[PBEsol] ordered Ca₀.₅Sr₀.₅ZrO₃ in Cmmm, orthorhombic: enthalpy of formation = -3.4 eV per atom
[PBEsol] ordered Sr₀.₅Ca₀.₅TiO₃ in I4̄2m, tetragonal, external pressure of 12 GPa (remark: doubtful): unit-cell parameter c = 7.716 angstrom
[PBEsol] VMo₃C₂ in Pc, monoclinic, (001) biaxial strain, ε = +2%: mean atomic volume = 12 Å3/atom
[PBEsol] Li2TaNbO6 in C2 (remark: doubtful): average electron effective mass = 4.26 m₀
[PBE] Co4B3 in C2/c: lattice constant a = 6.299 angstrom, cell length b = 4.903 angstrom, unit-cell parameter c = 7.647 angstrom, theoretical density = 7.680 g/cm3, average nearest-neighbor distance ⟨d_NN⟩ = 1.963 angstrom, cell angle beta (conventional cell) = 100.9 °
[r²SCAN] spinel silicon nitride: calculated minimum vertical band gap = 3.959 eV; vs expt.: band gap = 4.8 eV (c (cubic))
[PBEsol] Ba₂MnVO₆ in Pmm2, orthorhombic: mean atomic volume = 12 Å3/atom
[HSE06@PBE] PbBrI, two-dimensional (2D) nanosheet (remark: doubtful): electron affinity = 3.8 eV
[vdW-DF] HfSnS₂Se₂ in Pm, monoclinic, (100) biaxial strain, ε = +2.4%: E_strain = 6.340 meV/atom, direction-averaged in-plane stress σ_ip (positive for tension) = 1.508 GPa
[PBE] AgCo₂ in P3̄m1, trigonal: theoretical density = 9.379 g/cm3, average nearest-neighbor distance ⟨d_NN⟩ = 2.487 angstrom, lattice constant a = 2.658 angstrom, unit-cell parameter c = 6.533 angstrom, average distance from the Ag site to its 12 nearest neighbors = 2.729 angstrom
[rigid-ion Morse (force field)] MgZn₂O₃ in Cc, monoclinic, uniaxial strain ε = -3% along [001]: mean atomic volume = 12 Å3/atom
[vdW-DF] Sn₂CGe in P3m1, trigonal: D(E) averaged from about 0.4 eV below to about 0.4 eV above E_F = 0.284 states/eV per atom
[PET-MAD-S 1.6+D3(BJ) (machine-learned potential)] ordered AlSe₀.₇₅S₀.₂₅ in P3m1, trigonal: G_H = 18.67 GPa, aggregate Young's modulus Y (VRH) = 47.06 GPa, elastic stiffness coefficient c11 = 104.2 GPa, elastic stiffness coefficient c12 = 29.21 GPa, elastic stiffness coefficient c13 = 10.37 GPa, elastic stiffness coefficient c33 = 34.45 GPa
[PBEsol] WSi₂C₃ in P3m1, trigonal: theoretical density = 6.849 g/cm3, average nearest-neighbor distance ⟨d_NN⟩ = 1.914 angstrom, lattice constant a = 3.084 angstrom, unit-cell parameter c = 16.25 angstrom, average distance from the W site to its 4 nearest neighbors = 2.049 angstrom
[HSE06@PBE] Mg₄Cl₅F₃ in P4̄3m, cubic: calculated minimum vertical band gap = 4.854 eV
[r²SCAN] CrFeCoAg in F-43m, on the lattice of CrFeCoZn: calculated E_gap = 0.0 eV
[rSCAN] Al₃PAs₂ in P3m1, trigonal: mean atomic volume = 22 Å3/atom
[PBE] ZrTiSe4, sheet: work function φ = 5.3 eV
[PBE] Li₈CoO₆ in P6₃cm, hexagonal, uniaxial strain ε = +1% along [0001] (remark: doubtful): net spin moment = 0.1 μB/atom
[r²SCAN] iodine pentoxide in P2₁/c, monoclinic, (010) biaxial strain, ε = +3% (remark: doubtful): direction-averaged hole mass m_h (harmonic mean) = 2.918 m₀
[PBE] InGa₅PAs₅ in P3m1, trigonal: mean atomic volume = 24 Å3/atom
[LDA] selenium in P3₁21, trigonal: direction-averaged hole mass m_h (harmonic mean) = 0.223 m₀; vs expt.: hole mass = 1.4 m_e (trigonal, density-of-states)
[PBEsol] In6AlAs4Sb3 in R3m, -2% biaxial strain in the (0001) plane: E_strain = 7.905 meV/atom, direction-averaged in-plane stress σ_ip (positive for tension) = -2.208 GPa
[PBEsol+D3(BJ)] rhombohedral antimony, (0001) biaxial strain, ε = -1% (remark: doubtful): D(E) averaged from about 0.2 eV below to about 0.2 eV above E_F = 0.113 states/eV per atom
[PBE+D3(BJ)] In₂GaPAs₂ in Imm2, orthorhombic: enthalpy of formation = -0.2 eV per atom
[PET-MAD-S 1.6 (machine-learned potential)] ordered In₀.₅Al₀.₅N in P3m1, trigonal: mean atomic volume = 13 Å3/atom
[rev-vdW-DF2] WMo3O8 in P-6m2, -2% uniaxial strain along [1-100]: average electron effective mass = 0.66 m₀
[PBE] hexagonal close-packed titanium: D(E) averaged from about 0.2 eV below to about 0.2 eV above E_F = 1.096 states/eV per atom, mean carrier speed at the Fermi energy = 2.703 10⁵ m/s
[PBE] Zr₂VC in P6₃/mmc, hexagonal: D(E) averaged from about 0.2 eV below to about 0.2 eV above E_F = 0.982 states/eV per atom, spin polarization ratio near the Fermi energy = 42.38 %, maximum atom-resolved spin moment = 1.142 μB
[HSE06@PBE] CsY₂CAs in P4mm, tetragonal, (001) biaxial strain, ε = +1%: calculated minimum vertical band gap = 1.369 eV
[PBEsol] TiNiGe in Pnma, orthorhombic: longest Ni–X distance (X = first-shell neighbor) = 2.956 angstrom
[SevenNet-l3i5 (machine-learned potential)] PdTiN₂ in P6₃/mmc, hexagonal (remark: doubtful: it relaxed to a cell whose proportions differ from the given one's by over 8%): lowest zone-center optical phonon frequency (negative if imaginary) = -161.2 cm^-1